Computed values

formula & symmetry & system & functional & remark & result \\
\hline
AlO₃Si & P3̄1m, No. 162 & (101̄0) face, 16.4 Å thick film & PBEsol & - & ionization potential (IP) 5.9 eV \\
YScTa2Ir4Sb3P & Pm & - & HSE03 & doubtful: it includes the strain energy of another functional's geometry & mixing enthalpy with respect to Pm YScTa₂Ir₄Sb₄ and Pm YScTa₂Ir₄P₄ 31.09 meV per atom \\
NiSc₃Zn₂ & Cmmm, No. 65 & (010) face, 13.7 Å thick film & rVV10 & - & WF 4.1 eV \\
SScSe & P1̄, No. 2 & (100) face, 7.4 Å thick film & AM05 & - & electron affinity χ 3.6 eV \\
D03 triiron silicide & - & point defect Ir_{Fe} (next to 8 Fe), 1/24 substitution & HSE06 & doubtful: the cell isn't fully relaxed & DOS within ~0.4 eV of EF 0.375 states/eV per atom; DOS spin polarization near EF -47.73 %; net spin magnetisation per cell 61.78 μB; largest local magnetic moment (spin contribution) 3.087 μB \\
chalcopyrite silver aluminum ditelluride & - & point defect Gd_{Ag}, 1/10 substitution & PBEsol & doubtful & net spin magnetisation per cell 7.726 μB; largest local magnetic moment (spin contribution) 7.023 μB \\
Ge₅Te₆ & C2/m, No. 12 & (110) face, 5.8 Å thick film & PET-OMAD-S (machine-learned potential) & - & surface energy γ 0.2 J/m2 \\
Cu₂SSe₂Si & Cmc2₁, No. 36 & (100) face, 17.0 Å thick film & PBEsol & - & calculated band gap 1.1 eV \\
AuCoO2 & R-3m & - & PBEsol & - & atomic volume 11 Å³ per atom \\
Pb₄Se₃Sn₂Te₃ & P1, No. 1 & point defect Sn_{Se}⁰ (site 1 of 3), supercell size: 24 atoms & PBEsol & - & average outward displacement of the defect's nearest neighbors -0.041 angstrom; maximum change in position of a host atom 0.344 angstrom \\
AgMgZn₂ & I4̄m2, No. 119 & - & PBEsol & - & DOS within ~0.4 eV of EF 0.269 states/eV per atom \\
Mn₂Zn₅ & C2/c, No. 15 & - & PBEsol & not the ground state & minimum optical phonon frequency ω_min at the Γ point (imaginary modes negative) 95.93 cm-1 \\